DFT results

Y4Pt3Cu (Pmm2, No. 25) by r²SCAN → Y 4d partial density of states at the Fermi level per eV per Y atom 0.82, Pt 5d partial density of states at the Fermi level per eV per Pt atom 0.12, Cu 3d partial density of states at the Fermi level per eV per Cu atom 0.059
Zr2TiZn2 (Cmmm, No. 65) by r²SCAN → cell volume per atom 19 Å³ per atom
CrFe2Pt9 (P4/mmm, No. 123) by r²SCAN → cell volume per atom 15 Å³ per atom
NaCu2U2S6 (P-1, No. 2) by r²SCAN → calculated smallest direct gap 0.11 eV, calculated band gap including spin-orbit coupling 0.00 eV
NaScPuBr6 (P-31c, No. 163) by r2SCAN+U → convex hull distance ΔE_hull 10 meV atom⁻¹, density ρ 4.52 g/cm^3
1T-Gd2CCl2 by r2SCAN+rVV10 → m*_DOS (electrons) 1.3 m0, N_C (300 K) 3.5e+19 cm^-3, splitting between the lowest CB and the next like-spin CB 0.00 eV, effective mass of a hole (m*_h) 1.8 m0, valence-band density-of-states effective mass 6.8 m0, N_v at room temperature 4.4e+20 cm^-3
Ca2Pd2In (C2/c, No. 15) by r²SCAN → first-neighbor distance r(Pd–In) 2.70 Å, shortest Pd–Pd distance 2.70 Å, first-neighbor distance r(Ca–Pd) 3.04 Å
C11H15Cl6NO3 (P2_1, No. 4) by r2SCAN+rVV10 → per-atom electron population of the occupied C(2p) states 2.6, mean energy of the filled carbon 2p states measured from the valence band edge -4.71 eV, per-atom electron population of the occupied H(1s) states 0.7, mean energy of the filled hydrogen 1s states measured from the valence band edge -4.88 eV, per-atom electron population of the occupied O(2p) states 4.7, mean energy of the filled oxygen 2p states measured from the valence band edge -3.37 eV
SiNCl (Pca2_1, No. 29) by r2SCAN+rVV10 → ΔH_f -1.4 eV per atom
Cs6AtBr5 (C2/m, No. 12) by r2SCAN+rVV10 → energy spacing of the two uppermost valence bands 0.00 eV
ordered Pt3In0.5Al0.5 (P4/mmm, No. 123) by r²SCAN → first-neighbor distance r(Pt–Al) 2.73 Å, shortest Pt–Pt distance 2.73 Å, first-neighbor distance r(Pt–In) 2.80 Å
NiPt2S4 (Fd-3m, No. 227) by r2SCAN+SOC → SO split-off energy 0.008 eV, valence-band spin splitting 0.00 meV, k-linear spin-splitting coefficient of the valence band 0.00 eV Å, CB spin splitting 0.00 meV, spin-splitting coefficient α_CB 0.00 eV Å
LaPtZn (Pnma, No. 62) by r²SCAN → per-atom electron population of the occupied La(5d) states 2.4, occupied La 5d band centre relative to E_F -2.66 eV, per-atom electron population of the occupied La(4f) states 0.2, occupied La 4f band centre relative to E_F -2.14 eV, per-atom electron population of the occupied Pt(5d) states 9.1, occupied Pt 5d band centre relative to E_F -3.40 eV
Rb4InGe3Br12 (Im-3m, No. 229) by r2SCAN+rVV10 → mean imaginary dielectric constant ε₂ due to interband transitions at wavelengths of 800 to 2500 nm 0.34
La3InO3 (C2/m, No. 12) by r²SCAN → per-atom electron population of the occupied La(5d) states 1.4, occupied La 5d band centre relative to E_F -3.92 eV, per-atom electron population of the occupied La(4f) states 0.2, occupied La 4f band centre relative to E_F -3.45 eV, per-atom electron population of the occupied In(5s) states 1.3, occupied In 5s band centre relative to E_F -4.83 eV
TlMn3Br8 (R-3m, No. 166) by r2SCAN+U+rVV10 → volume magnetization μ_0M 0.50 T, spin polarization P at the Fermi energy -30 %
FeTiWO6 (P42nm) by r2SCAN+U → per-atom electron population of the occupied O(2p) states 4.9, mean energy of the filled oxygen 2p states measured from the valence band edge -4.08 eV
PdO2 (R-3m) by r2SCAN+rVV10 → hole effective mass m_h* in the (001) plane 3.4 m0, hole effective mass along the c axis 12 m0
Ga2VCl8 (C2/c, No. 15) by r2SCAN+U+rVV10 shifted to the HSE06 gap → direct absorption edge (α = 1 μm⁻¹) 4.21 eV, calculated absorption onset relative to the band gap 0.41 eV, direct absorption edge (α = 10 μm⁻¹) 6.20 eV, 589 nm absorption coefficient due to k-conserving transitions 0.00 per μm, photovoltaic efficiency limit of a 0.5 μm film from direct optical transitions 0.0 %
Zr5GaSn3 (P6_3/mcm, No. 193) by r²SCAN → Zr 4d partial density of states at the Fermi level per eV per Zr atom 0.91, Ga 4s partial density of states at the Fermi level per eV per Ga atom 0.008, Ga 4p partial density of states at the Fermi level per eV per Ga atom 0.32, Sn 5s partial density of states at the Fermi level per eV per Sn atom 0.007, Sn 5p partial density of states at the Fermi level per eV per Sn atom 0.14
Pt2NiAl (Cmmm, No. 65) by r²SCAN → cell volume per atom 14 Å³ per atom
Ag3TaI2F6 (C2/m, No. 12) by r²SCAN → electron mass 22° off the ab-plane normal 0.41 m0, effective mass of electrons along the crystallographic b axis 0.49 m0, effective mass of electrons at an angle of 3° to [10−1] 0.62 m0
MnNbS4 (C2/m) by r2SCAN+rVV10 → second-order elastic constant C11 44.0 GPa, second-order elastic constant C12 17.8 GPa, second-order elastic constant C13 26.7 GPa, second-order elastic constant C22 121 GPa, second-order elastic constant C23 12.4 GPa, second-order elastic constant C33 95.3 GPa
Hf2Zr3Sb3 (P6_3/mcm, No. 193) by r²SCAN → worst-axis resistivity scaling figure of merit ρ_0 × λ 33.1 ×10⁻¹⁶ Ω m², degree of spin polarization of the current -19 %
Cu4Au11Zn9 (Cmmm, No. 65) by r²SCAN → density of states at the Fermi energy 0.25 per eV per atom
TiN (R3m) by r²SCAN → calculated bandgap energy 0.0 eV; vs experiment: TiN (phase not stated): band gap 0 eV (metallic, no gap)
V7Zn (R-3m, No. 166) by r²SCAN → log-log slope of magnetic moment versus volume 25.0, bulk modulus B 130 GPa
Cs6CdF8 (R-3, No. 148) by r²SCAN → first-neighbor distance r(Cd–F) 2.27 Å, first-neighbor distance r(Cs–F) 2.90 Å
Na2GeBr4 (Pbam) by r2SCAN+rVV10 shifted to the HSE06 gap → refractive index n_a at 589 nm 2.12, refractive index n along [010] at λ = 589 nm 2.13, c-axis refractive index at 589 nm 2.15
Na3Pa3UN8 (R-3m, No. 166) by r²SCAN → energy spacing of the two uppermost valence bands 0.00 eV
ZrNiRhAl (F-43m, No. 216) by r²SCAN → average Bader volume of Zr 12.5 Å^3, average Bader volume of Ni 15.7 Å^3, average Bader volume of Rh 22.9 Å^3, average Bader volume of Al 8.8 Å^3
YRhIn5 (P4/mmm, No. 123) by r²SCAN → colour parameter L* 81, colour parameter a* 0.00, b* value -1, CIE 1976 a,b chroma 1